DFT results

crystal, case, functional, shortest Ni-Ag distance from the solute [Å], net Bader charge of the Ni solute [e], Hirshfeld-partitioned magnetic moment of solute Ni [Bohr magnetons], Voronoi volume VV of solute Ni [Å3]
Ni at the Σ9 (221)[1-10] symmetric tilt grain boundary in fcc Ag, "most stable site, one solute atom per 0.76 nm²", r2SCAN, 2.58, 0.02, 0.00, 15.8